According to HSE06, substitutional cadmium on the zinc site in monoclinic Ba2ZnO2Cl2 in C2/m (1 in 6) has a substitutional energy of 0.83 eV.
According to HSE06, Mg substituting for Al in InAlAs2 in P3m1 (1 in 9) has a substitutional energy of 0.72 eV.
According to PBEsol, Ag substituting for Ru in Ti6RuCo3Cu2 in P4mm (1 in 4) has a substitutional energy of 2.12 eV.
At the PET-OMAD-S (machine-learned potential) level, substitutional hafnium on the titanium site in rhombohedral TiV7 in R-3m (1 in 4) shows a substitutional energy of 0.53 eV.
According to PBEsol, substitutional iron on the chromium site in monoclinic NbWCrN3 in Cm (1 in 4) has a substitutional energy of 0.68 eV.
At the r²SCAN level, substitutional copper on the gold site in cubic Zr3Au2Al in Fd-3m (1 in 8) shows a substitutional energy of 0.68 eV.
At the r2SCAN+D3(BJ) level, As substituting for Ag in α′-Ag3In in Pm-3m (1 in 24) (remark: doubtful) shows a substitutional energy of 0.56 eV.
At the PET-OMat-S (machine-learned potential) level, substitutional indium on the iron site in B2 CoFe in Pm-3m (1 in 16) shows a substitutional energy of 0.65 eV.
According to r²SCAN, substitutional bromine on the selenium site in tetragonal SnSe (tin selenide) in I4/mmm (1 in 18) has a substitutional energy of 0.04 eV.
At the r2SCAN+D3(BJ)-ATM level, substitutional strontium on the calcium site (site 1 of 2) in rhombohedral Ca2RuAgO6 in R3 (1 in 14) shows a substitutional energy of 0.17 eV.
At the r²SCAN level, Cd substituting for Ag in Ru6CoAg in P4/mmm (1 in 4) shows a substitutional energy of -0.22 eV.
According to PET-OMat-S (machine-learned potential), substitutional silicon on the antimony site in hexagonal Hf4C2SbTe in P-6m2 (1 in 4) has a substitutional energy of 0.22 eV.